compound, space group, system, theory, result
Pt3Ga2Si4, P-3m1, (01-11) facet, r²SCAN, surface energy γ 1.0 J/m2
Ca3MgCdO5, Cm, -, "HSE06 with spin-orbit coupling where it matters, at 300 K", density of states effective mass for electrons m_de with the HSE06 hybrid functional 0.38 m_0
Cs4PbMg3I12, R-3m, (01-15) facet, r²SCAN, surface energy γ 0.1 J/m2
Ba5Sr2O5(O2)2, P-1, -, r²SCAN, electronic dielectric constant 3.71; minimum optical phonon frequency at q = 0 41 cm-1; highest Γ-point phonon frequency including LO–TO splitting 946 cm-1
(N2O)(SO2F2)2, P1, -, r2SCAN+rVV10, volume per atom 14 Å3/atom
SrCa3Cu4N4, P-42m, -, "the study of doping limits (r2SCAN, against HSE06's band edges)", E_C − E_F at the n-type doping limit -0.72 eV; p-type Fermi-level pinning energy above the valence-band maximum -0.59 eV
CuBeAlO3, R-3m, -, r²SCAN, shear modulus μ 106 GPa; Young modulus 270 GPa
BaGaThTiN3, Cmcm, -, r²SCAN, volume per atom 18 Å3/atom
Er2MgNi2, R-3, -, r²SCAN, theoretical density 8.08 g/cm3; density of states at the Fermi energy 0.571 per eV per atom
W2MoN3, P4/mmm, -, r²SCAN, shear modulus μ 232 GPa; Young modulus 573 GPa
CsCuSnS3, P4/mcc, -, HSE06, magnetization M 0.0 μB/atom
FeAl6Ge4S12, I-43m, -, r2SCAN+rVV10, formation energy per atom -0.7 eV atom⁻¹